Computed values

PBE predicts that CuRh2 (space group No. 164) has a shear modulus of 101 GPa and a Young's modulus of 262 GPa. PBE predicts that ScTaAl3C4 (space group P-6m2) has a shear modulus of 142.1 GPa and a Young's modulus of 341 GPa.